Computed values

We ran WC on GaCoRuZr (P-42m) and found that its magnetic moment is 0.02 μB per atom. When VTiHfSe₆ (Cm) (-1.5% uniaxial strain parallel to [010]) is calculated with rev-vdW-DF2, the magnetic moment is 0.12 μB per atom. When PtCo₆Rh (P4/mmm) (-4.5% biaxial strain in (100), no Poisson relaxation) is calculated with r²SCAN, the magnetic moment is 1.55 μB per atom. We ran r²SCAN on ScFe5 (P6/mmm) (+3% shear strain between [1-100] and [11-20]) and found that its magnetic moment is 1.97 μB per atom. When Co₅Mn₄ (I4/mmm) is calculated with DFT-LDA, the magnetic moment is 2.18 μB per atom. When PdNiYb₂Sb₂ (P-4m2) (fixed Yb₂PdPtSb₂ cell) is calculated with HSEsol, the magnetic moment is 0.14 μB per atom. We ran optPBE-vdW on Rb2BaIrO4 (I-4m2) (on the lattice of K2BaIrO4) and found that its magnetic moment is 0.00 μB per atom. When FeRhPtNi (Pmmm) is calculated with WC, the magnetic moment is 1.18 μB per atom. When NiSr₃As₂O₉ (P-3m1) is calculated with r²SCAN, the magnetic moment is 0.13 μB per atom. We ran r²SCAN on Ga₃Co₄Ti (Pmmm) (fixed MnCo₄Ga₃ cell) and found that its magnetic moment is 0.23 μB per atom. We ran PBEsol+SOC on CrPt2Al4 (R-3m) and found that its magnetic moment is 0.00 μB per atom. When rhombohedral chromium(III) selenide (R-3) is calculated with HSE, the magnetic moment is 1.20 μB per atom. When Cs4TiVF10 (C2/m) (on the lattice of Rb4TiVF10) is calculated with HSE, the magnetic moment is 0.19 μB per atom. We ran HSEsol on Al₃Ag₃Co₂ (P4/mmm) (at 7.5 GPa) and found that its magnetic moment is 0.33 μB per atom. We ran WC on BiNiPd₆ (P4/mmm) and found that its magnetic moment is 0.15 μB per atom. When Ga₄Fe₅Si (P4/mmm) is calculated with GGA-PBEsol, the magnetic moment is 0.22 μB per atom.